Computed values

MgSnN2 in R-3m, carriers: electrons
functional: PBEsol, with HSE06's band energies
electron mobility from full matrix elements, along the best axis: 1200 cm²/(V s)
electron mobility in the basal plane, where the crystal is tetragonal, trigonal or hexagonal: 1200 cm²/(V s)
electron mobility along c: 960 cm²/(V s)
weighted electron mobility, the mobility times the density-of-states mass to the power 3/2: 99 cm²/(V s)
momentum relaxation time of electrons: 130 fs
size of the Seebeck coefficient with 10¹⁸ electrons per cm³, by that model: 240 μV/K

ordered Mg0.5Hg0.5O in R-3m, No. 166, carriers: electrons
functional: PBEsol, with HSE06's band energies
remark: not converged
electron mobility from full matrix elements, along the best axis: 210 cm²/(V s)
electron mobility in the basal plane, where the crystal is tetragonal, trigonal or hexagonal: 210 cm²/(V s)
electron mobility along c: 55 cm²/(V s)
weighted electron mobility, the mobility times the density-of-states mass to the power 3/2: 450 cm²/(V s)
momentum relaxation time of electrons: 41 fs

YAg3Se3 in R-3, No. 148, carriers: electrons
functional: PBEsol, with HSE06's band energies
electron mobility from full matrix elements, along the best axis: 450 cm²/(V s)
electron mobility in the basal plane, where the crystal is tetragonal, trigonal or hexagonal: 340 cm²/(V s)
electron mobility along c, where the crystal is tetragonal, trigonal or hexagonal: 450 cm²/(V s)
weighted electron mobility, the mobility times the density-of-states mass to the power 3/2: 28 cm²/(V s)
momentum relaxation time of electrons: 39 fs
size of the Seebeck coefficient with 10¹⁸ electrons per cm³, by that model: 250 μV/K

stannite CuZn2GaSe4 in I-42m, No. 121, carriers: electrons
functional: PBEsol, with HSE06's band energies
electron mobility from full matrix elements, along the best axis: 1300 cm²/(V s)
electron mobility in the basal plane, where the crystal is tetragonal, trigonal or hexagonal: 1300 cm²/(V s)
electron mobility along c: 1200 cm²/(V s)
weighted electron mobility, the mobility times the density-of-states mass to the power 3/2: 59 cm²/(V s)
momentum relaxation time of electrons: 100 fs
size of the Seebeck coefficient with 10¹⁸ electrons per cm³, by that model: 210 μV/K

3R-WSe2, carriers: electrons
functional: PBEsol, with HSE06's band energies
remark: not converged
electron mobility from full matrix elements, along the best axis: 920 cm²/(V s)
electron mobility in the basal plane, where the crystal is tetragonal, trigonal or hexagonal: 890 cm²/(V s)
electron mobility along c, where the crystal is tetragonal, trigonal or hexagonal: 920 cm²/(V s)
weighted electron mobility: 1000 cm²/(V s)
momentum relaxation time of electrons: 250 fs

CsPrMgCd2S5 in P3m1, carriers: electrons
functional: PBEsol, with HSE06's band energies
electron mobility from full matrix elements, along the best axis: 140 cm²/(V s)
electron mobility in the basal plane, where the crystal is tetragonal, trigonal or hexagonal: 140 cm²/(V s)
electron mobility along c, where the crystal is tetragonal, trigonal or hexagonal: 92 cm²/(V s)
weighted electron mobility, the mobility times the density-of-states mass to the power 3/2: 18 cm²/(V s)
momentum relaxation time of electrons: 20 fs
size of the Seebeck coefficient with 10¹⁸ electrons per cm³, by that model: 290 μV/K

zinc-blende GaAs in F-43m, carriers: both
functional: PBEsol, with HSE06's band energies
electron mobility from full matrix elements, along the best axis: 15000 cm²/(V s)
weighted electron mobility, the mobility times the density-of-states mass to the power 3/2: 220 cm²/(V s)
momentum relaxation time of electrons: 550 fs
size of the Seebeck coefficient with 10¹⁸ electrons per cm³, by that model: 120 μV/K
acoustic phonons' share of the electrons' resistance, to the nearest 5%: 15 %
electrons' density-of-states mass on HSE06's bands: 0.06 mₑ

Zn2GeSiAs4 in I-4, carriers: electrons
functional: PBEsol, with HSE06's band energies
electron mobility from full matrix elements, along the best axis: 1800 cm²/(V s)
electron mobility in the basal plane, where the crystal is tetragonal, trigonal or hexagonal: 1600 cm²/(V s)
electron mobility along c, where the crystal is tetragonal, trigonal or hexagonal: 1800 cm²/(V s)
weighted electron mobility, the mobility times the density-of-states mass to the power 3/2: 310 cm²/(V s)
momentum relaxation time of electrons: 190 fs
size of the Seebeck coefficient with 10¹⁸ electrons per cm³, by that model: 310 μV/K